harmonic transition-state theory on r2SCAN+rVV10//rev-vdW-DF2 run on surface reaction CH3N(CH)CH2_ads → CH3NCH2_ads + CH_ads at the Al/Rh-terminated (110) surface of RhAl (remark: the same calculation in rev-vdW-DF2 missed its lab check on barriers) finished: 200 °C forward rate constant, log10(k/s⁻¹) = -0.6, 300 °C forward rate constant, log10(k/s⁻¹) = 1.7, 400 °C forward rate constant, log10(k/s⁻¹) = 3.4, log10 of the backward rate constant in site⁻¹ s⁻¹ at 300 °C and unit coverages = 4.9
HSE06 hybrid DFT run on monoclinic ZrO2 (P21/c), Cu on Zr's site, charge 0, spin 1/2, about C1 symmetry finished: sum of Cu atomic spin populations = 0.00 electrons, sum of O atomic spin populations = 1.04 electrons, sum of Zr atomic spin populations = -0.03 electrons
ωB97M-V//ωB97X-D3(BJ) run on polar dissociation of an isolated (COF)2 molecule to CFCFO⁺ and O⁻ by electron impact, parent molecule: oxalyl fluoride (remark: not checked against measurements) finished: reaction threshold energy from thermochemistry at 0 K = 16.59 eV
PBE0-D3(BJ)/SMD//B3LYP-D4 run on the aqueous cleavage of the Si-N bond of Si(NH2)3-NHSiH3 (a cluster model of silicon nitride) by HF with H3PO4, 3 further explicit waters, etchant at 1 mol/L, its parts already together, an alternative to the lowest path found, associative path (remark: this method missed its lab check; the vibrations don't confirm a saddle; ωB97M-V's Si-N barriers are far below those from measured etch rates) finished: Δ‡G at 25 °C (greatest increase from the reactants or any preceding local minimum) = 99.3 kJ mol⁻¹